DFT results

Compound, System, Functional, Remark, Result
orthorhombic Ta3N5, "chromium interstitial defect (Cr_i), μ_Cr = -0.73 eV referenced to elemental Cr", r2SCAN with HSE06 band edges, a lower state may be missing; an unsure finite-size correction; not checked against measurements, formation energy in the +6 charge state with the Fermi level at the valence band maximum -4.75 eV; formation energy in the +5 charge state with the Fermi level at the valence band maximum -4.17 eV
a-SiO2 slab with 4.1 surface OH per nm², "reaction O-H* + Si(OH)(OtBu)3 → O-Si(OH)(OtBu)2* + tBuOH (Si(OH)(OtBu)3 = tris(tert-butoxy)(hydroxy)silane), 1.45 nm² supercell", ωB97M-V//r2SCAN+rVV10, not checked against measurements; one patch of a glass that a learned potential made; the slab has a lower form, reaction energy from the separated reactants to the adsorbed products -1.55 eV; E(separated products) − E(separated reactants) -1.08 eV; by-product desorption energy 0.46 eV